formula	space group	case	functional	result
As2 In4 N1 P1	Cm, No. 8	-	PET-MAD-S 1.6 (machine-learned potential)	volume 24 Å³/atom
D019 Mg3Al	-	-	GGA-PBEsol	calculated band gap 0.0 eV
MnAs2FeO6	R3	on the lattice of MnSb2FeO6	GGA-PBE	density of states within about 0.2 eV of the Fermi level 0.225 states/eV per atom; spin polarisation near the Fermi level -100 %; largest spin moment on one atom 3.767 μB
manganese molybdenum germanide (MnMoGe2)	P21, No. 4	ε_biax = -1% in the (001) plane	MACE-MPA-0 (machine-learned potential)	volume 15 Å³/atom